| crystal | space group | case | expt. | theory | calculated bandgap [eV] |
|---|---|---|---|---|---|
| intermetallic OsGa3 | P42/mnm | external pressure of 9 GPa | - | HSE06 | 1.06 |
| intermetallic Pd4Cu2InSn | Cmmm | - | - | optB88-vdW | 0.00 |
| intermetallic CaSc2Ni3 | P4/mmm | - | - | HSE06 | 0.00 |
| intermetallic ScPdAg | Fmm2 | - | - | PBEsol | 0.00 |
| hcp Ca | P63/mmc | - | Ca (phase not stated): band gap 0 eV (metallic, no gap) | HSE06 | 0.00 |
| Ba6HfO8 (barium hafnium oxide) | Fm-3m | - | - | revPBE0+SOC | 4.66 |
| NaAg5Po2F2 | I4/mmm | - | - | HISS | 0.00 |
| ordered AlTa0.5Nb0.5O4 | Immm | - | - | HSE06 | 3.25 |
| Na2BeGeSe3S | P1 | (001) plane strained biaxially by -1.5% | - | HLE17 | 2.57 |
| In2Al2AsSb3 | R3m | - | - | HISS+SOC | 0.39 |
| cubic rubidium magnesium chloride | - | - | - | HSE06 | 5.69 |
| Hg6S5Se | P31m | on the lattice of Cd6S5Se | - | HSE12 | 0.73 |
| Si5CGe4 | R3m | -1% uniaxial deformation along [0001] | - | HSE06 | 0.00 |
| intermetallic NbCoMo4 | Cmm2 | - | - | HSE06 | 0.00 |
| Ba4Ge3O10 | I4/mmm | +1.5% uniaxial deformation along [110] | - | PBEsol+D3 | 0.31 |
| MgZn2CdS2Se2 | Pm | - | - | HSE06 | 2.53 |